PBE+D3(BJ) run on In4S3Te3 (P2/m) finished: bulk modulus = 35 GPa
MEAM (force field) run on CoCu (R-3m) finished: shear modulus (Hill average) = 67.03 GPa, Young's modulus (Hill average) = 180.6 GPa, elastic constant C11 = 302.3 GPa, elastic constant C12 = 147.3 GPa, elastic constant C13 = 147.2 GPa, elastic constant C33 = 286.7 GPa
PET-OMAD-S (machine-learned potential) run on Sn2Si3Ge5 (Cm), -1.2% biaxial strain in the (100) plane finished: energy relative to the unstrained cell = 2.693 meV/atom, mean in-plane stress, positive in tension = -1.520 GPa
PET-OMAD-S+D3(BJ) (machine-learned potential) run on ZnGeN2 (R3m), +1% uniaxial strain along [0001] finished: lowest optical phonon at the zone centre (negative if imaginary) = 117.6 cm⁻¹
DFT-r2SCAN run on Pd2SnLa (P4/mmm) finished: density of states within about 0.2 eV of the Fermi level = 0.495 states/eV per atom, shear modulus (Hill average) = 17.04 GPa, Young's modulus (Hill average) = 48.16 GPa, elastic constant C11 = 140.4 GPa, elastic constant C12 = 86.20 GPa, elastic constant C13 = 73.53 GPa
DFT-PBEsol run on CuAgO4 (Amm2) finished: density of states within about 0.2 eV of the Fermi level = 0.714 states/eV per atom
DFT-PBE run on gamma-trigermanium tetranitride (Fd-3m) (remark: doubtful) finished: hole mass (harmonic mean over directions) = 0.782 m_e
PBEsol+D3 run on sodium indate (NaInO2) (P4mm), same cell size and shape as CuInO2 (remark: doubtful) finished: density of states within about 0.2 eV of the Fermi level = 0.098 states/eV per atom
PET-OMat-S (machine-learned potential) run on Mo3Mn3IrAu (Pm) finished: volume = 13.8 Å³ per atom
PET-MAD-S 1.6+D3(BJ) (machine-learned potential) run on W4SSe7 (P3m1), +1.2% [1-100] uniaxial strain finished: energy relative to the unstrained cell = 1.763 meV/atom, uniaxial stress, positive in tension = 2.246 GPa
DFT-PBE run on scandium orthoaluminate (ScAlO3) (C2/m), biaxially strained by +1.6% in the (001) plane finished: energy relative to the unstrained cell = 5.880 meV/atom, mean in-plane stress, positive in tension = 5.009 GPa
DFT-r2SCAN run on SnSiO3 (Pm-3m) finished: mean electron mass = 0.33 electron masses